DFT results

[r2SCAN] VCrB (Cmcm, No. 63): plasma frequency = 1.93 eV, rms Fermi velocity = 3.02 ×10⁵ m/s, resistivity times mean free path = 42.4 ×10⁻¹⁶ Ω m², lowest plasma frequency = 1.46 eV, highest plasma frequency = 2.42 eV, resistivity times mean free path along best axis = 29.6 ×10⁻¹⁶ Ω m²
[r2SCAN] Sc5In6 (Immm): plasma frequency = 3.01 eV, rms Fermi velocity = 3.66 ×10⁵ m/s, resistivity times mean free path = 22.5 ×10⁻¹⁶ Ω m², lowest plasma frequency = 2.61 eV, highest plasma frequency = 3.34 eV, resistivity times mean free path along best axis = 18.3 ×10⁻¹⁶ Ω m²
[r2SCAN] VFe4Pd (F-43m, No. 216): plasma frequency = 3.63 eV, rms Fermi velocity = 3.54 ×10⁵ m/s, resistivity times mean free path = 15.4 ×10⁻¹⁶ Ω m², spin polarisation of current = 34 %
[r2SCAN] CaMo2B6 (Immm): plasma frequency = 4.88 eV, rms Fermi velocity = 5.37 ×10⁵ m/s, resistivity times mean free path = 11.9 ×10⁻¹⁶ Ω m², lowest plasma frequency = 4.62 eV, highest plasma frequency = 5.33 eV, resistivity times mean free path along best axis = 9.78 ×10⁻¹⁶ Ω m²